Calculated properties

copper alloyed with 0.3% indium and having 80 nm grains with Σ5(310) boundaries | PBE segregation energy in McLean's isotherm | solute remaining in the grains: 0.157 at%
aluminum alloyed with 0.155% yttrium and having 60 nm grains with Σ5(310) boundaries | PBE segregation energy in McLean's isotherm | solute remaining in the grains: 0.000 at%